Calculated properties

1. WTaSTe3 (space group Pm): PBEsol (remark: doubtful) cell length c 13.76 Å
2. CoCu2 (space group I4/mmm): MACE-MPA-0 (machine-learned potential) lowest ω_opt(Γ) (< 0 if imaginary) 137.3 cm^-1
3. corundum-type In2O3 (space group R-3c), (0001) surface, 12.3 Å film: HSE06@PBE ionization potential 7.44 eV; vs measured: In2O3 (Ia-3): ionisation energy = 8.15 eV
4. Co2GaAl (space group P4/mmm), (110) surface, 8.0 Å film: MACE-MPA-0 (machine-learned potential) specific surface energy 1.76 J/m2